DFT results

Crystal; System; Method; Remark; Result
NH2* → NH* + H* on Ir(111) at a NH precoverage of 5.8 nm⁻²; 1.03 nm² cell; rev-vdW-DF2; -; "N-H bond length in the transition state (breaking bond) 1.53 Å; abs(ν_imag) at the TS, rigid slab 1192 cm-1; q_ads(TS), net Bader charge -0.42 e; zero-point energy correction to the forward activation energy -0.22 eV"
N2H4* → NH2NH* + H* on Rh(111) already carrying 4.0 × 10¹⁴ Cl adatoms/cm²; 1.01 nm² cell; rev-vdW-DF2; -; "N-H bond length in the transition state (breaking bond) 1.54 Å; abs(ν_imag) at the TS, rigid slab 955 cm-1; q_ads(TS), net Bader charge 0.05 e; zero-point energy correction to the forward activation energy -0.25 eV"
dissociation of adsorbed CHNH into adsorbed HCN and an adsorbed H atom on Si-terminated MnP-type RhSi(011) (axes b < a < c); -; rev-vdW-DF2; -; "N-H bond length in the transition state (breaking bond) 1.48 Å; abs(ν_imag) at the TS, rigid slab 1226 cm-1; q_ads(TS), net Bader charge -1.27 e; zero-point energy correction to the forward activation energy -0.20 eV"
Ta(NH2)F*-to-Ta(HF)(NH)* step on an ε-TaN(10-11) slab terminated by N atoms; -; rev-vdW-DF2; -; "N-H bond length in the transition state (breaking bond) 2.64 Å; length of the forming F-H bond in the transition state 0.96 Å; abs(ν_imag) at the TS, rigid slab 228 cm-1; q_ads(TS), net Bader charge 0.46 e; zero-point energy correction to the forward activation energy -0.12 eV"
the reaction CHNH2* → CHNH* + H* on Co/Si-terminated CoSi(100); -; rev-vdW-DF2; -; "N-H bond length in the transition state (breaking bond) 1.55 Å; abs(ν_imag) at the TS, rigid slab 1042 cm-1; q_ads(TS), net Bader charge -0.83 e; zero-point energy correction to the forward activation energy -0.23 eV"
the reaction NH3* + Cl* → NH2* + HCl* on Mo(110) precovered with 8.9 Cl per nm²; 1.12 nm² cell; rev-vdW-DF2; "the barrier may be too high, as the path starts above the reactants' lowest state; the layer rearranges into a higher form than its reference, and a lower one may exist"; "N-H bond length in the transition state (breaking bond) 1.38 Å; length of the forming H-Cl bond in the transition state 1.51 Å; abs(ν_imag) at the TS, rigid slab 678 cm-1; q_ads(TS), net Bader charge -0.57 e; zero-point energy correction to the forward activation energy -0.19 eV"
reaction NH3* + Cl* → NH2* + HCl* on Ni/Si-terminated NiSi(010) (axes b < a < c); -; rev-vdW-DF2; -; "N-H bond length in the transition state (breaking bond) 2.65 Å; length of the forming H-Cl bond in the transition state 1.31 Å; abs(ν_imag) at the TS, rigid slab 278 cm-1; q_ads(TS), net Bader charge -0.80 e; zero-point energy correction to the forward activation energy -0.19 eV"
the reaction Ti(N(CH3)2)2(NH3)Cl* → Ti(N(CH3)2)2(NH2)Cl* + H* on N/Ti-terminated TiN(100); -; rev-vdW-DF2; -; "N-H bond length in the transition state (breaking bond) 1.35 Å; abs(ν_imag) at the TS, rigid slab 1408 cm-1; q_ads(TS), net Bader charge -0.38 e; zero-point energy correction to the forward activation energy -0.10 eV"
the reaction NH* → H* + N* on Co/Si-terminated CoSi2(110); -; rev-vdW-DF2; -; "N-H bond length in the transition state (breaking bond) 1.49 Å; abs(ν_imag) at the TS, rigid slab 1351 cm-1; q_ads(TS), net Bader charge -1.73 e; zero-point energy correction to the forward activation energy -0.17 eV"
Hf(NH2)(HI)I2* formation from Hf(NH3)I3* on Hf/N-terminated HfN(100); -; rev-vdW-DF2; -; "N-H bond length in the transition state (breaking bond) 2.13 Å; length of the forming I-H bond in the transition state 1.65 Å; abs(ν_imag) at the TS, rigid slab 349 cm-1; q_ads(TS), net Bader charge -0.52 e; zero-point energy correction to the forward activation energy -0.19 eV"
Mo(NH)Br2* decomposition to MoNBr2* + H* over Mo/N-terminated β-Mo2N(001); -; rev-vdW-DF2; a lower path, on which other bonds change too, may exist; "N-H bond length in the transition state (breaking bond) 1.47 Å; abs(ν_imag) at the TS, rigid slab 1204 cm-1; q_ads(TS), net Bader charge -1.25 e; zero-point energy correction to the forward activation energy -0.18 eV"
the reaction NH3* + O* → NH2* + OH* on Al-terminated γ-TiAl(110); -; rev-vdW-DF2; the surface itself rearranges; "N-H bond length in the transition state (breaking bond) 2.20 Å; length of the forming H-O bond in the transition state 0.98 Å; abs(ν_imag) at the TS, rigid slab 211 cm-1; q_ads(TS), net Bader charge -1.70 e; zero-point energy correction to the forward activation energy -0.06 eV"
CNH2* → CNH* + H* on the Al-terminated Al3Ti(110) surface; -; rev-vdW-DF2; -; "N-H bond length in the transition state (breaking bond) 1.44 Å; abs(ν_imag) at the TS, rigid slab 1443 cm-1; q_ads(TS), net Bader charge -2.29 e; zero-point energy correction to the forward activation energy -0.23 eV"
CNH2* dissociation to CNH* + H* at the (10-11) surface of ruthenium; -; rev-vdW-DF2; -; "N-H bond length in the transition state (breaking bond) 1.46 Å; abs(ν_imag) at the TS, rigid slab 1322 cm-1; q_ads(TS), net Bader charge -0.60 e; zero-point energy correction to the forward activation energy -0.26 eV"
*CHNH2 → *CHNH + *H on t-MoSi2(112) (tetragonal phase, Si-terminated); -; rev-vdW-DF2; -; "N-H bond length in the transition state (breaking bond) 1.50 Å; abs(ν_imag) at the TS, rigid slab 1166 cm-1; q_ads(TS), net Bader charge -1.54 e; zero-point energy correction to the forward activation energy -0.18 eV"
CHCHNH2* → CHCHNH* + H* on the Si-terminated NiSi2(111) surface; -; rev-vdW-DF2; -; "N-H bond length in the transition state (breaking bond) 1.46 Å; abs(ν_imag) at the TS, rigid slab 1301 cm-1; q_ads(TS), net Bader charge -1.17 e; zero-point energy correction to the forward activation energy -0.16 eV"
(CH3)3CNH* → (CH3)3CN* + H* on the Al-terminated Al3Ta(110) surface; -; rev-vdW-DF2; -; "N-H bond length in the transition state (breaking bond) 1.50 Å; abs(ν_imag) at the TS, rigid slab 1305 cm-1; q_ads(TS), net Bader charge -1.47 e; zero-point energy correction to the forward activation energy -0.23 eV"
NH3(a) + Cl(a) → NH2(a) + HCl(a) step on the Si termination of HfSi(210) (axis lengths b < c < a); -; rev-vdW-DF2; "freeing the products takes more than this barrier; a reactant or product has no intact minimum"; "N-H bond length in the transition state (breaking bond) 2.87 Å; length of the forming H-Cl bond in the transition state 1.33 Å; abs(ν_imag) at the TS, rigid slab 186 cm-1; q_ads(TS), net Bader charge -0.63 e; zero-point energy correction to the forward activation energy -0.21 eV"
NH3* dissociation to NH2* + H* at the (110) surface of tungsten; -; rev-vdW-DF2; -; "N-H bond length in the transition state (breaking bond) 1.33 Å; abs(ν_imag) at the TS, rigid slab 1282 cm-1; q_ads(TS), net Bader charge -0.28 e; zero-point energy correction to the forward activation energy -0.18 eV"
surface dissociation step NH2* + * → NH* + H* on Al/Ni-terminated NiAl(110); -; rev-vdW-DF2; -; "N-H bond length in the transition state (breaking bond) 1.41 Å; abs(ν_imag) at the TS, rigid slab 1155 cm-1; q_ads(TS), net Bader charge -1.14 e; zero-point energy correction to the forward activation energy -0.21 eV"
surface dissociation step CNH2* + * → CNH* + H* on Al/Ir-terminated IrAl(110); -; rev-vdW-DF2; -; "N-H bond length in the transition state (breaking bond) 1.23 Å; abs(ν_imag) at the TS, rigid slab 947 cm-1; q_ads(TS), net Bader charge -0.16 e; zero-point energy correction to the forward activation energy -0.19 eV"
the reaction NH* → H* + N* on Al/Rh-terminated RhAl(110); -; rev-vdW-DF2; -; "N-H bond length in the transition state (breaking bond) 1.63 Å; abs(ν_imag) at the TS, rigid slab 1042 cm-1; q_ads(TS), net Bader charge -1.52 e; zero-point energy correction to the forward activation energy -0.16 eV"
the reaction NH3* + I* → NH2* + HI* on Al/Co-terminated CoAl(110); -; rev-vdW-DF2; -; "N-H bond length in the transition state (breaking bond) 1.86 Å; length of the forming H-I bond in the transition state 1.73 Å; abs(ν_imag) at the TS, rigid slab 207 cm-1; q_ads(TS), net Bader charge -0.57 e; zero-point energy correction to the forward activation energy -0.19 eV"
the reaction CH3NH* → CH3N* + H* on Si-terminated Mo5Si3(110); -; rev-vdW-DF2; -; "N-H bond length in the transition state (breaking bond) 1.41 Å; abs(ν_imag) at the TS, rigid slab 1169 cm-1; q_ads(TS), net Bader charge -1.01 e; zero-point energy correction to the forward activation energy -0.18 eV"
CNH2* dissociation to CNH* + H* at the (0001) surface of cobalt; -; rev-vdW-DF2; -; "N-H bond length in the transition state (breaking bond) 1.46 Å; abs(ν_imag) at the TS, rigid slab 1309 cm-1; q_ads(TS), net Bader charge -0.53 e; zero-point energy correction to the forward activation energy -0.18 eV"
NH3* + Cl* → NH2* + HCl* step on the (111) surface of Cu; -; rev-vdW-DF2; -; "N-H bond length in the transition state (breaking bond) 2.57 Å; length of the forming H-Cl bond in the transition state 1.31 Å; abs(ν_imag) at the TS, rigid slab 108 cm-1; q_ads(TS), net Bader charge -0.46 e; zero-point energy correction to the forward activation energy -0.16 eV"
reaction CHNH2* → CHNH* + H* on Si-terminated ZrSi2(021) (axes c < a < b); -; rev-vdW-DF2; -; "N-H bond length in the transition state (breaking bond) 1.49 Å; abs(ν_imag) at the TS, rigid slab 1292 cm-1; q_ads(TS), net Bader charge -1.20 e; zero-point energy correction to the forward activation energy -0.21 eV"
surface reaction CH3NH(a) → CH3N(a) + H(a) on the Si termination of TiSi(210) (unit cell axes b < c < a); -; rev-vdW-DF2; -; "N-H bond length in the transition state (breaking bond) 1.40 Å; abs(ν_imag) at the TS, rigid slab 1252 cm-1; q_ads(TS), net Bader charge -1.19 e; zero-point energy correction to the forward activation energy -0.18 eV"
the reaction CHNH* → HCN* + H* on Si/Ti-terminated C54-TiSi2(131) (axes a < b < c); -; rev-vdW-DF2; -; "N-H bond length in the transition state (breaking bond) 1.47 Å; abs(ν_imag) at the TS, rigid slab 1235 cm-1; q_ads(TS), net Bader charge -1.88 e; zero-point energy correction to the forward activation energy -0.19 eV"
CHNH2* dissociation to CHNH* + H* over the Ru/Si-terminated CsCl-type RuSi(110) slab; -; rev-vdW-DF2; -; "N-H bond length in the transition state (breaking bond) 1.70 Å; abs(ν_imag) at the TS, rigid slab 518 cm-1; q_ads(TS), net Bader charge -0.22 e; zero-point energy correction to the forward activation energy -0.25 eV"
the reaction NH2N* → NHN* + H* on Ni(111); -; rev-vdW-DF2; -; "N-H bond length in the transition state (breaking bond) 1.43 Å; abs(ν_imag) at the TS, rigid slab 1317 cm-1; q_ads(TS), net Bader charge -0.57 e; zero-point energy correction to the forward activation energy -0.20 eV"